DFT results

CaRhPdSn2 (P4/nmm) / DFT (r2SCAN) / states at Fermi level with spin-orbit coupling 0.36 per eV per atom